First-principles data

According to HSE12, CaFe2Si2 in #139 (uniaxial [100] strain of +2%) (remark: doubtful) has an atomic volume of 17.5 Å3/atom.